Computed values

Task: estimate the ωB97M-V/SMD//B3LYP-D4 result for the first transition state in the aqueous cleavage of the Si-Si bond of SiH3-SiH3 (a cluster model of silicon) by F⁻ (4 further explicit waters, etchant at 1 mol/L, associative path; at this point: Si-F forms).
Answer: Si(central)–Si(leaving) Wiberg index 1, charge of the central Si in Knizia's intrinsic atomic orbital scheme 0.47 e, intrinsic atomic orbital (IAO) charge of the departing silicon 0.36 e and Si-F Wiberg bond order (forming bond) 0.14